GaAl₄P₄As (space group R3m)
functional: LDA
volume: 20 Å³ per atom

ZrPdP (space group P-62m)
functional: r2SCAN
remark: doubtful
resistivity at 300 K: 148 μΩ cm

ScInS₃ (space group P2₁/m)
functional: rVV10
remark: without LO-TO splitting
top optical phonon: 356 cm⁻¹

ScInAl₂N₄ (space group C2/m)
functional: PET-OMat-S+D3(BJ) (machine-learned potential)
bulk modulus: 222 GPa

CoNi₂Ga (space group P4/mmm)
functional: LDA
volume: 11 Å³ per atom

Rb2PdOSe (space group Imm2)
functional: TASK
hole mass (harmonic mean over directions): 1.589 m_e

wurtzite AlN (space group P63mc)
functional: G0W0+BSE
refractive index at 589 nm with excitons: 2.077
experiment: refractive index = 2.15 (wurtzite, 300 K, infrared)

SrMgZn₂ (space group R-3m)
functional: MACE-MPA-0 (machine-learned potential)
volume: 26 Å³ per atom